[hybrid DFT (HSE06)] Si dangling bond (backed by two Si and one Ge) with P in place of the Si near the interface of SiO2 on Si0.5Ge0.5(001) strained to Si, in the Si₀.₅Ge₀.₅, 0.8 Å away from interface 2 (remark: one site in one model; shallow levels aren't counted): charge state with the lowest formation energy at every Fermi level in the Si₀.₅Ge₀.₅ gap = 0.00 e